compound & symmetry & method & result \\
\hline
Rb₂N₃Br & No. 166 & HSE06 hybrid DFT & calculated energy band gap 5.07 eV \\
LiGaSiTe4 & I-4 & r2SCAN meta-GGA & crystallographic density Dx 4.55 g/cc; decomposition energy (negative if stable) 6 meV/atom; E_coh per atom 3.06 eV atom⁻¹ \\
beta-TeI & C2/m & r2SCAN+rVV10 & hole effective mass in the heaviest direction 2.11 m0; separation ΔE between the top valence band and the next lower band at the hole band edge 0.24 eV; minimum energy separation to the next conduction band for states near the CBM 0.06 eV; minimum splitting between the top two valence bands near the VBM 0.13 eV \\
SnNa₄Sb₃ & No. 25 & r2SCAN+rVV10 & lowest plasma energy ħω_p over all polarisations 2.14 eV; solar absorptance αs (flat surface) 43 %; −ε′/ε″ (633 nm) 0.59; optical reflectance for 633 nm light 53 % \\